Computed values

When CaB2O4 (Pbcn) is measured, the density is 2.7 g/cm³ (orthorhombic). r2SCAN gives CaB2O4 (Pbcn) a D_calc of 2.71 g/cm3, a formation energy with respect to competing phases of 22 meV/atom and a cohesive energy per atom of 6.60 eV/atom.
r2SCAN gives LuCu₆O₈Cl (Fm3̄m) a magnetic moment per atom of 0.12 μB/atom.
PET-OMAD, anharmonic (SCPH) (on a structure that the potential relaxed and DFT didn't) gives Al(OH)₃ (R3c) (temperature: 300) a lowest static mode wavenumber in the superlattice at 300 K from SCPH using a machine-learned force field of 73 1/cm, a SCPH static frequency of the lowest cell-doubling phonon at 300 K with an MLIP of 116 1/cm, a static frequency of the lowest Γ-point optical phonon, if polar, at 300 K from SCPH with a machine-learned potential of 73 1/cm, a σ^A(300 K) from SCPH using an ML potential of 0.48, a MLIP-based SCPH lattice vibrational free energy at 300 K of 168.2 meV/atom and a SCPH stabilisation temperature with a machine-learned force field of 0.0 K.
r2SCAN predicts that Ba2IrH5 (P4/nmm) has an E_form of -0.67 eV/atom.
r2SCAN predicts that Li₉Ir₄Ga₅ (P3̄m1) has a volume of 13.4 Å3/atom.
Experimentally, MnWO4 (huebnerite, P2/c) has a formation enthalpy of -312 kcal/mol (298 K). HSE06 gives MnWO₄ (F4̄3m) an E_form of -2.14 eV/atom.
PBE gives LaAsS (Pnma) an E_form of -1.67 eV/atom.
As measured, TlPdF3 (Pm-3m) has a density of 7.67 g/cm³ (perovskite, X-ray). r2SCAN gives TlPdF₃ (Pm3̄m) a D_calc of 7.68 g/cm3, a formation energy with respect to competing phases of -45 meV/atom and a cohesive energy per atom of 3.44 eV/atom.